rev-vdW-DF2 run on ordered W0.5Mo0.5Te2 (#187), In at the W position, sublattice concentration 1/4 finished: ΔE_sub = 2.1 eV